Q: What does r2SCAN+rVV10 give for K<sub>3</sub>La<sub>3</sub>PaS<sub>8</sub> (R-3m)?
A: The modulus of the Pa atomic spin moment with SO coupling is 0.81 Bohr magnetons and the net spin moment μ<sub>S</sub> from a spin-orbit calculation is 0.93 μB per formula unit.